Computed values

Q: What does DFT (r2SCAN) give for Ta substituting for Al at the Σ3 (111)[1-10] symmetric tilt grain boundary in CsCl-type IrAl (one solute atom per 0.62 nm²) (remark: not checked against measurements)?
A: The E$_{seg}$,min (from a substitutional site in bulk IrAl, negative if bound) is -2.34 eV.

Q: What does DFT (r2SCAN) give for Cu substituting for Al at the coincidence interface of IrAl(110) with O-terminated α-quartz SiO2(0001) (substituting for Al 0.9 Å from the interface plane, one solute atom per 1.27 nm², matched at 10:6 surface cells, rotated by 0°, SiO2 strained by 1.4% and -0.6%) (remark: not checked against measurements; an idealized interface, with no sites tried inside the SiO2; the partner has distorted; the host has moments that may be an artifact)?
A: The E$_{seg}$ vs. substitutional solute in bulk IrAl (E$_{seg}$ < 0: segregation favored) is 1.64 eV.